DFT results

| compound | space group | system | theory | calculated energy band gap [eV] |
|---|---|---|---|---|
| SrCd3Ga2 | P6/mmm | - | r2SCAN | 0.00 |
| Nb<sub>2</sub>TiMo | P4/mmm | +0.5% uniaxial strain along [001] | r2SCAN | 0.00 |
| Rb<sub>2</sub>K<sub>2</sub>AgAuP<sub>2</sub> | Pm | +1.5% biaxial strain in the (010) plane, other dimensions held | M06 | 2.39 |
| CaMoF<sub>6</sub> | Fm-3m | - | vdW-DF-C09 | 0.00 |